DFT results

Crystal & System & Method & Remark & Mean bond distance between the tantalum atom and its first neighbours [Å] & Ta displacement from the substitutional site [Å] & Mean bond distance between the atom to be replaced and its first neighbours in the perfect host crystal [Å] \\
\hline
Ta_Ti-doped cubic SrTiO3 (Pm-3m) at 3.7% Ti-site occupancy (6.2×10^20 cm^-3) & periodic array of neutral dopants, at the undoped r2SCAN lattice, site symmetry m-3m & DFT-r2SCAN & not checked against measurements; forms that distort the whole host were lower & 1.964 & 0.00 & 1.953 \\